{"formula": "Hg1 I1 Sb1 Te1", "sg": "Cm", "xc": "LDA", "me* [m_e]": 0.23}
{"formula": "Ag1 Pt2 S3", "sg": "P-3m1", "xc": "HSE06", "me* [m_e]": 0.24}
{"formula": "Mg2 Se1 Te1", "sg": "P4/mmm", "xc": "HSEsol", "me* [m_e]": 0.24}
{"formula": "Ge3 N8 Sn3", "sg": "Imm2", "xc": "HLE16", "me* [m_e]": 0.14}
{"formula": "Cd1 N3 Ta1 Zn1", "sg": "C2/m", "xc": "TASK", "remark": "doubtful", "me* [m_e]": 0.91}
{"formula": "Cd2 Cl6 Mg1", "sg": "C2/m", "case": "freestanding sheet, layer number N = 1", "xc": "r2SCAN+D3(BJ)", "me* [m_e]": 0.52}
{"formula": "Ag6 Cs1 Na4 P4 Rb1", "sg": "P2/m", "xc": "r²SCAN", "me* [m_e]": 0.29}
{"formula": "Hf2ZrS4Se2", "sg": "Cm", "xc": "MGGAC", "remark": "doubtful", "me* [m_e]": 0.63}
{"formula": "Ag1 Cl6 Rb2 Rh1", "sg": "P-3m1", "xc": "HISS", "me* [m_e]": 1.30}
{"formula": "AlPSiS", "sg": "P3m1", "xc": "LDA", "me* [m_e]": 0.47}
{"formula": "As2 Au3 Ba6 Sb1", "sg": "Immm", "xc": "PBEsol", "remark": "doubtful", "me* [m_e]": 0.12}
{"formula": "ScInN2", "sg": "Pmc21", "xc": "TASK", "me* [m_e]": 0.37}